r2SCAN run on Co at the Σ3(112)[1-10] symmetric tilt GB in fcc Rh, substituted for Rh, areal solute concentration 1.41 atoms/nm² finished: minimum Co-Rh internuclear distance = 2.54 Å, net Bader charge of the Co solute atom = 0.46 e, change in grain boundary normal expansion with respect to the clean boundary = -0.03 Å, magnetic moment of the Co solute = 2.16 μ_B
r2SCAN with semicore states run on amorphous Ga2O3, O atom (bonded to 3 Ga at 1.81 to 2.00 Å), defect-free, quenched sample 5 (remark: such values missed their lab check; a learned potential made the glass) finished: C_Q (e²qQ/h) of ¹⁷O = 5.28 MHz
r2SCAN+rVV10//rev-vdW-DF2 run on reaction Mo((CH3)3CN)2(N(CH3)2)2* → Mo((CH3)3CN)(N(CH3)2)2* + (CH3)3CN* on Si-terminated tetragonal MoSi2(112) precovered with 2.4 N(CH3)2 per nm², supercell area of 1.65 nm² (remark: the same calculation in rev-vdW-DF2 missed its lab check on clean surfaces' barriers; the surface itself rearranges; the layer rearranges into a higher form than its reference, and a lower one may exist) finished: E_a from the adsorbed reactant = 2.21 eV, transition-state energy referenced to the vapor-phase reactant = -0.46 eV
RPBE//r2SCAN+rVV10 run on Ge(100)-(2×1) passivated with one H per dimer atom, in which 0.8 H/nm² have been swapped for Cl, reaction H(surface) + HCl(g) → Cl(surface) + H2(g), 1.28 nm² supercell (remark: r2SCAN+rVV10 missed its lab check on metals) finished: mean energy of reaction for building up this coverage from zero = -0.52 eV
PBEsol run on polar o-HfO2 co-doped on the cation sublattice with La (3.12%) and V (3.12%), no applied stress, one SQS realization with cell contents Hf30LaVO64 finished: ε_r^S (static, mean) = 26.3, κ along the long axis a (static, fixed strain) = 23.7, static relative permittivity ε_r along the b axis at constant strain = 28.5, ε_cc(0) at fixed strain, c being the polar axis = 26.8
HSE06 run on wurtzite GaN (P63mc), B on Ga's site next to In on Ga's site, in its lowest form at each charge (remark: not checked against measurements) finished: lowest principal elastic dipole moment at charge 0 (positive sign: defect expands the lattice) = -8.7 eV, P_2 (q = 0), elastic dipole tensor eigenvalue with P_1 ≤ P_2 ≤ P_3 (positive for expansion) = -8.1 eV, largest principal value of the elastic dipole tensor in charge state 0 (positive for lattice expansion) = -7.0 eV
ωB97M-V//ωB97X-D3(BJ) run on product complex of the gas-phase protolysis Ru(MeCp)2 + HI → Ru(MeCp)I + MeCpH, singlet; MeCpH: 1-methylcyclopentadiene (remark: not checked against measurements) finished: enthalpy minus the summed enthalpies of the isolated reactants, all at 298 K = 13.5 kJ mol⁻¹
r2SCAN run on amorphous indium gallium oxide with an atomic In:Ga ratio of 1:1, Ga atom (bonded to 5 O; to 6 O without the defect; 3.99 Å from the defect) at an O vacancy holding one H (charge -1; as H on metal; the missing O was bonded to 4 In; nearest metals In at 2.0 Å, In at 2.1 Å, In at 2.3 Å, In at 2.4 Å and In at 3.8 Å) (remark: such values missed their lab check; a learned potential made the glass; it may ionize in a larger cell; metals trap two of the electrons, and in HSE06 such forms are almost never as stable as charge +1) finished: C_Q(⁷¹Ga) = 29.1 MHz, quadrupolar asymmetry = 0.52
rev-vdW-DF2 with HSE06 band edges run on ordered Mg0.75Cd0.25Te (P-43m), substitutional B on the Te site, chemically ordered alloy, elemental reservoirs (Δμ_i = 0 for all species) (remark: not checked against measurements) finished: E_form (E_F at midgap) = 5.51 eV, most stable charge state with the Fermi level at midgap = -1 e
binary-encounter-Bethe (BEB) theory on Hartree-Fock orbitals with an ωB97M-V threshold run on gaseous BH2(NEtMe), name: (ethylmethylamino)borane (remark: this method missed its lab check) finished: peak total electron-impact ionisation cross-section = 12.5 Å²
r2SCAN-D4/SMD//B3LYP-D4 with no outer waters run on reaction [Pt(C2H4NO2)(H2O)2]⁺ + C2H4NO2⁻ ⇌ [Pt(C2H4NO2)2] + 2 H2O in aqueous solution, ligand, in any protonation state: glycinate (remark: the same calculation in ωB97M-V/SMD missed its lab check; the method's mean absolute error on like measurements is 10.1 log units) finished: log stability constant (log₁₀ K) at 25 °C = 25.3
HSE06 run on polar Pca2₁ Hf0.75Zr0.25O2 containing Ca on 6.25% of cation sites together with compensating O-site vacancies on 3.12% of O sites, no applied stress, one SQS realization with cell contents Hf23Zr7Ca2O62 (remark: not checked against measurements) finished: Hill bulk modulus, B_H = 205 GPa, arithmetic mean of the Voigt and Reuss shear moduli = 101 GPa
ωB97M-V//r2SCAN+rVV10 run on acetic acid adsorbed on α-cristobalite SiO2(101) with 4.9 NH2 per nm², non-dissociative adsorption, θ = 0.61 nm⁻² (remark: not checked against measurements; the surface is metastable, as it has a lower form) finished: energy of adsorption, negative when adsorption is favorable = -0.74 eV
RPBE ΔSCF on r2SCAN+rVV10 geometries run on NiSi(010) (clean surface, Pnma indexing, b = shortest axis), N atom (bonded to 3 C, and to Si of the surface) of intact adsorbed NMe3, adsorbed at an areal density of 0.89/nm² (remark: not checked against measurements; the thin slab distorts; the surface is metastable, as it has a lower form) finished: core-level N 1s binding-energy shift (relative to N bonded to 3 C in gaseous NMe3, after adding the adsorbate-free surface's work function) = 0.91 eV
r2SCAN+rVV10//rev-vdW-DF2 run on the reaction Ru(CO)4* → Ru(CO)3* + CO* on Ru(0001) precovered with 7.9 NH per nm², 1.02 nm² cell (remark: the same calculation in rev-vdW-DF2 missed its lab check on clean surfaces' barriers; a ligand is bound by another atom than usual; the layer rearranges into a higher form than its reference, and a lower one may exist) finished: E_a from the adsorbed reactant = 0.36 eV
ωB97M-V/SMD//B3LYP-D4 with 12 explicit outer waters run on aqueous [VO(C6H6O7)(OH)(H2O)] complex, octahedral, singlet, ligand bound by 1 alcohol O and 2 carboxyl O, protonated at carboxyl O ×2; ligand, in any protonation state: citrate finished: sum of IAO charges on the outer-shell water molecules = 0.25 e
RPBE//rev-vdW-DF2 run on reaction CCC* → C2* + C* on Al/Cu-terminated η2-CuAl(001) (axes b < c < a) finished: E_a from the adsorbed reactant = 1.09 eV
r2SCAN ΔSCF on r2SCAN+rVV10 geometries run on Si(100)-(2×1), with one NH2 and one H on each dimer, and every NH2 on the same side of the row, C atom (bonded to H, O and 2 C) of intact adsorbed AlMe2(OiPr), coverage 0.85 per nm² (remark: its lab check passed, but had no case like this) finished: C 1s core ionization energy (relative to the vacuum level of the surface with no adsorbate, calibrated using one experimental peak) = 290.07 eV
r2SCAN+rVV10 run on a free-standing (110) film of 6 cation layers cut from tetragonal (P42/nmc) HfO2, indexed on a 3.6 × 3.6 × 5.2 Å cell, at +1.5% biaxial strain, bare, held to its symmetry (remark: not checked against measurements; keeps its phase only while its symmetry is held) finished: ΔE above the lowest-energy configuration found for the same film = 231 meV per cation
r2SCAN run on amorphous gallium zinc oxide with an atomic Ga:Zn ratio of 1:1, O atom (bonded to 2 Ga and 1 Zn; 2.91 Å from the defect) at interstitial H (charge -1; as H on metal; nearest metals Zn at 1.7 Å, Zn at 1.7 Å, Zn at 3.2 Å, Ga at 3.3 Å and Ga at 3.3 Å) (remark: such values missed their lab check; a learned potential made the glass; usually not the lowest form at this charge) finished: C_Q (e²qQ/h) of ¹⁷O = 6.13 MHz, quadrupolar asymmetry = 0.42
HSE06 run on ordered In0.75Al0.25As (P-43m), Pt in an interstitial position, chemically ordered alloy (remark: a lower state may be missing; spin-orbit coupling matters here, and is left out; less sure for a partly filled d or f shell; this method missed its lab check) finished: trap level E_t − E_v (0/+) = 0.31 eV, trap depth E_c − E_t (0/+) = 0.73 eV
PBEsol on HSE06 geometries run on monoclinic zirconium(IV) oxide (P21/c), substitutional Ga on the Zr site, charge +1, spin 1, about C1 symmetry, nucleus: Zr with 7 O at 2.06 to 2.27 Å, 3.72 Å from the atom with the most spin (remark: a lower, rearranged state exists; the isotropic part is numerically unsure by about 3 MHz; the isotropic part lacks core polarization) finished: isotropic hyperfine parameter a for zirconium-91 = 5.43 MHz
r2SCAN with semicore states run on amorphous indium gallium oxide with an atomic In:Ga ratio of 1:2, Ga atom (bonded to 4 O at 1.83 to 1.87 Å), pristine, quenched model 4 (remark: such values missed their lab check; a learned potential made the glass; the sign means little, as η is near 1) finished: C_Q(⁷¹Ga) = 12.8 MHz
LAK on r2SCAN geometries run on amorphous indium zinc oxide with an atomic In:Zn ratio of 1:1, In atom (bonded to 5 O at 2.14 to 2.24 Å), pristine, quenched model 7 (remark: such values missed their lab check, which had only other elements; a learned potential made the glass) finished: quadrupole coupling constant C_Q of ¹¹⁵In = 227 MHz
LAK on r2SCAN geometries run on amorphous indium zinc oxide with an atomic In:Zn ratio of 1:2, O atom (bonded to 1 In and 3 Zn at 1.99 to 2.11 Å), pristine, quenched model 4 (remark: such values missed their lab check; a learned potential made the glass; the sign means little, as η is near 1) finished: C_Q (e²qQ/h) of ¹⁷O = 2.49 MHz
r2SCAN run on additional potassium atom in the amorphous Ta4N matrix, largest-void insertion with ionic relaxation, mean of the per-site values (remark: not checked against measurements; a learned potential made the glass) finished: solution energy relative to bulk K = 4.57 eV
rev-vdW-DF2 run on the reaction Si3H8* → SiH3SiH2* + SiH3* on Si-terminated tetragonal WSi2(112) precovered with 14.5 Si per nm², 1.24 nm² cell (remark: this method missed its lab check on clean surfaces' barriers; an adsorbed state may be short-lived; the surface itself rearranges; the layer rearranges into a lower form than its reference; the search may have missed a lower arrangement of the layer) finished: E_a of the reverse step, with the products adsorbed apart as the reference = 2.38 eV
r2SCAN ΔSCF on r2SCAN+rVV10 geometries run on clean β-Si3N4(0001) surface, C atom (bonded to H, O and 2 C; one of 4 alike) of intact adsorbed Ti(OiPr)4, adsorbed at an areal density of 0.67/nm² (remark: its lab check passed, but had no case like this; the surface is metastable, as it has a lower form) finished: C 1s core ionization energy (relative to the vacuum level of the surface with no adsorbate, calibrated using one experimental peak) = 292.42 eV
ωB97X-D3(BJ) run on protolytic ligand substitution of IrCl3(g) with (CH3)3CNH2(g) that produces Ir((CH3)3CNH)Cl2(g) and releases HCl(g) finished: entropy change of the reaction at 298 K and 1 bar = -39.7 J/(mol K), ZPE correction to ΔH_rxn = -10.3 kJ mol⁻¹
RPBE ΔSCF on r2SCAN+rVV10 geometries run on clean Ir(111) surface, Si atom (in a molecule with no bond to the surface; bonded to 3 H and N) of intact adsorbed SiH3(NiPr2), adsorbed at an areal density of 0.98/nm² (remark: not checked against measurements; at best metastable, as a reacted form is lower; the hole is probably overscreened in this small cell) finished: Si 2p3/2 CLS (reference: Si bonded to 3 H and N in SiH3(NiPr2) gas, WF of the adsorbate-free surface added) = -0.37 eV
r2SCAN run on amorphous gallium zinc oxide with an atomic Ga:Zn ratio of 5:1, Ga atom (bonded to 4 O; 3.99 Å from the defect) at an O vacancy (charge +2; the missing O was bonded to 3 Ga; nearest metals Ga at 1.9 Å, Ga at 2.2 Å, Ga at 2.3 Å, Ga at 3.0 Å and Ga at 3.5 Å) (remark: such values missed their lab check; a learned potential made the glass) finished: C_Q(⁷¹Ga) = -15.6 MHz, quadrupolar asymmetry = 0.59
r2SCAN+rVV10//rev-vdW-DF2 run on dissociation of adsorbed H2O into adsorbed OH and H on I-precovered Mo(110) (6.2 I atoms per nm²), supercell area of 1.12 nm² (remark: not checked against measurements) finished: reaction energy relative to isolated adsorbed species, without coadsorbate interactions = -1.24 eV